Simulation summary

Rb3Bi2NpS6 (C2/m) by r2SCAN+rVV10 -> magnitude of the spin contribution to the neptunium magnetic moment in the presence of SOC 3.51 Bohr magnetons